DFT results

According to HSE06-D3//r2SCAN+rVV10, atomic O adsorbed on amorphous SiO2 with 2.1 OSiMe3 and 2.1 OH per nm² (adsorbate density 0.69 nm^-2) (remark: not checked against measurements; distant slab atoms move, so it may depend on the cell's size; one small patch, and a learned potential made the glass; the surface is metastable, as it has a lower form; at best metastable, as a reacted form is lower in r2SCAN+rVV10; a bond of the surface opens) has a binding energy to the surface (negative if bound) of -1.67 eV and an adsorption energy E_ads, with ½ E(O2) as the adsorbate reference of 1.04 eV. According to r2SCAN+rVV10, hexafluorobutadiene adsorbed on bare Si(100), with buckled dimers (p(2×2)) (coverage 0.85 per nm², intact) (remark: this method missed its lab check) has a binding energy to the surface (negative if bound) of -3.43 eV.